Sr4CaO5 (I4/m) / DFT-PBEsol / elastic constant C13: 50.31 GPa / elastic constant C33: 188.4 GPa / elastic constant C44: 57.45 GPa / Poisson's ratio (Hill average): 0.236 / longitudinal speed of sound in a polycrystal: 6.096 km/s / transverse speed of sound in a polycrystal: 3.585 km/s
Ca₂LaIr (Pnma), (1 0 0) slab, film 11.3 angstroms in thickness / HSEsol / theoretical band gap: 0.0 eV
Ga₄Al₃P₃As₄ (R3m) / r2SCAN+rVV10 / energy of formation: -0.5 eV/atom
PdSnSe₂ (R-3m) / DFT-PBEsol / density of states within about 0.2 eV of the Fermi level: 0.570 states/eV per atom / mean Fermi velocity: 7.305 10⁵ m/s / shear modulus (Hill average): 30.49 GPa / Young's modulus (Hill average): 81.64 GPa / elastic constant C11: 125.6 GPa / elastic constant C12: 62.56 GPa